Computed values

Sr2Pd3ZnSn4 (P-4m2) by r2SCAN → shortest Pd–Sn bond length 2.67 Å, shortest Zn–Sn bond length 2.71 Å, shortest Sr–Sn bond length 3.49 Å
Mg2ZrRh4Ge (P4/mmm) by r2SCAN → ε2 at 0.5 eV excluding the intraband (Drude) term 37, ε2 at 0.75 eV excluding the intraband (Drude) term 31, ε2 at 1 eV excluding the intraband (Drude) term 28, ε2 at 1.25 eV excluding the intraband (Drude) term 24, ε2 at 1.5 eV excluding the intraband (Drude) term 24, ε2 at 2 eV excluding the intraband (Drude) term 24
PuRuF6 (P-1) by r2SCAN → formation energy -2.95 eV atom⁻¹
CoMn2O6 (C2/m) by r²SCAN+U+rVV10 → convex hull distance ΔE_hull 120 meV atom⁻¹, mass per unit volume 4.75 g/cc
Sc2MnNi9 (P4/mmm) by r2SCAN → wavelength of the reflectance dip 420 nm, reflectivity at the dip 56 %
La3Ru2Cu2Ge4 (Immm) by r2SCAN → wavelength of the reflectance dip 420 nm, reflectivity at the dip 40 %
ZnSnSbAs (Cc) by r²SCAN+rVV10 shifted to the HSE06 gap → refractive index (589 nm, 4° from c) 3.86, RI at 589 nm (along b) 4.61, n (λ = 589 nm, E nearly ⊥ bc) 4.79
La4Ag3Si (P4/mmm) by r2SCAN → avg. Bader charge (La) 1.31 e, avg. Bader charge (Ag) -1.22 e, avg. Bader charge (Si) -1.57 e